First-principles data

Calculations on hexagonal Zr5Ge3 (P63/mcm, No. 193) with DFT (PBEsol) yield a square-wire resistivity ρ (w = 8 nm, T = 300 K) of 33.4 micro-ohm cm.

Calculations on Sr2PtIn3 (Cm) with DFT (PBEsol) yield a square-wire resistivity ρ (w = 8 nm, T = 300 K) of 46.6 micro-ohm cm.

Calculations on ThGe2 (Cmmm) with DFT (PBEsol) yield a square-wire resistivity ρ (w = 8 nm, T = 300 K) of 46.5 micro-ohm cm.

Calculations on orthorhombic YRhAl (Pnma, No. 62) with DFT (PBEsol) yield a square-wire resistivity ρ (w = 8 nm, T = 300 K) of 36.4 micro-ohm cm.

With DFT (PBEsol), we obtain for antiperovskite La3InO a square-wire resistivity ρ (w = 8 nm, T = 300 K) of 33.4 micro-ohm cm.

Calculations on hexagonal SrCu (P63/mmc, No. 194) with DFT (PBEsol) yield a square-wire resistivity ρ (w = 8 nm, T = 300 K) of 22.8 micro-ohm cm.

With DFT (PBEsol), we obtain for WC-type vanadium nitride a square-wire resistivity ρ (w = 8 nm, T = 300 K) of 68.7 micro-ohm cm.

With DFT (PBEsol), we obtain for Y4Al2O (I4/mmm) a square-wire resistivity ρ (w = 8 nm, T = 300 K) of 118.3 micro-ohm cm.

Calculations on rhombohedral Li2BaMg2Ge2 (R-3m, No. 166) with DFT (PBEsol) yield a square-wire resistivity ρ (w = 8 nm, T = 300 K) of 169.4 micro-ohm cm.

With DFT (PBEsol), we obtain for orthorhombic Pt2RhGe (Fmmm, No. 69) a square-wire resistivity ρ (w = 8 nm, T = 300 K) of 54.7 micro-ohm cm.

With DFT (PBEsol), we obtain for NbMoGaC (P-3m1) a square-wire resistivity ρ (w = 8 nm, T = 300 K) of 28.7 micro-ohm cm.

With DFT (PBEsol), we obtain for trigonal TiNb3Al2C2 (P3m1, No. 156) a square-wire resistivity ρ (w = 8 nm, T = 300 K) of 28.3 micro-ohm cm.